scission of surface-bound CH3C(O)2CHC(C)O into surface-bound CH3C(CH)(O)O and CCO on Ru(10-11)
functional: harmonic transition-state theory on rev-vdW-DF2
remark: this method missed its lab check on barriers
log10 of the forward rate coefficient in s⁻¹ at 200 °C: 2.0
log10 of the forward rate coefficient in s⁻¹ at 300 °C: 4.2
log10 of the forward rate coefficient in s⁻¹ at 400 °C: 5.7
log10(k_rev/s⁻¹) at 300 °C, per site at unit coverages: 1.3